Simulation summary

r2SCAN+rVV10 gives Ca4SnSe5 (C2/m) a mean Bader atomic volume of calcium of 13.9 Å³, a mean Bader atomic volume of tin of 23.3 Å³ and a mean Bader atomic volume of selenium of 36.6 Å³.

r²SCAN gives PdIr5S8 (F-43m) a mean Bader atomic volume of palladium of 19.8 Å³, a mean Bader atomic volume of iridium of 16.6 Å³ and a mean Bader atomic volume of sulfur of 17.3 Å³.

r²SCAN gives Pd₈Se₂S (C2/m, No. 12) a mean Bader atomic volume of palladium of 15.9 Å³, a mean Bader atomic volume of selenium of 16.1 Å³ and a mean Bader atomic volume of sulfur of 14.2 Å³.

r²SCAN predicts that ordered Sr₀.₅Ca₀.₅GaAl (P-3m1, No. 164) has a mean Bader atomic volume of strontium of 21.1 Å³, a mean Bader atomic volume of calcium of 15.2 Å³, a mean Bader atomic volume of gallium of 37.7 Å³ and a mean Bader atomic volume of aluminum of 19.4 Å³.

r²SCAN predicts that K₂NaIrH₆ (Fm-3m, No. 225) has a mean Bader atomic volume of potassium of 19.8 Å³, a mean Bader atomic volume of sodium of 10.2 Å³, a mean Bader atomic volume of iridium of 20.4 Å³ and a mean Bader atomic volume of hydrogen of 9.8 Å³.

r²SCAN predicts that La₂Pd₄ZnSb₃ (P-4m2, No. 115) has a mean Bader atomic volume of lanthanum of 23.0 Å³, a mean Bader atomic volume of palladium of 21.2 Å³, a mean Bader atomic volume of zinc of 15.8 Å³ and a mean Bader atomic volume of antimony of 24.0 Å³.

r2SCAN+rVV10 gives C₈H₆Br₄ (P2₁/c, No. 14) a mean Bader atomic volume of carbon of 9.8 Å³, a mean Bader atomic volume of hydrogen of 6.1 Å³ and a mean Bader atomic volume of bromine of 34.6 Å³.

r²SCAN gives AgRuF₅ (C2/c, No. 15) a mean Bader atomic volume of silver of 19.3 Å³, a mean Bader atomic volume of ruthenium of 10.7 Å³ and a mean Bader atomic volume of fluorine of 13.9 Å³.